With r2SCAN on r2SCAN+rVV10 geometries, we obtain for a surface Hf atom (bonded to 6 O; 0.9 Å below the adsorbate-free surface's top heavy atom) beside reacted H2O2 (split into HO2 (on Hf) and H (on O)) on clean (001) face of HfO2 in the monoclinic phase (adsorption density 0.95 nm⁻²) (remark: the surface is metastable, as it has a lower form; other products may be lower) a ground-state QTAIM charge of Hf of 2.65 e and a Hf Bader charge (core-hole state, incl. hole charge) of 2.79 e.